Computed values

We ran DFT (PBEsol) on tetragonal BeCu2I4 (I-42m) and found that its elastic constant C13 is 23.64 GPa, its elastic constant C33 is 41.78 GPa, its elastic constant C44 is 22.13 GPa, its longitudinal speed of sound in a polycrystal is 2.959 km/s, its transverse speed of sound in a polycrystal is 1.651 km/s and its elastic Debye temperature is 179.7 K.
When LaRh2Zn3 (P6/mmm) is calculated with PET-MAD-S 1.6 (machine-learned potential), the formation energy is -0.58 eV/atom.
When hexagonal ZrV2B6 (P6/mmm) is calculated with WC, the formation energy is -0.79 eV/atom.
We ran hybrid DFT (HSE06) on InAsSSe3 (P1) and found that its calculated band gap is 2.27 eV.